We ran HISS+SOC on Rb2PtTe2(100) (Immm) (8.0 Å film) (remark: doubtful: it includes the strain energy of another functional's geometry) and found that its surface formation energy is 0.75 J/m^2.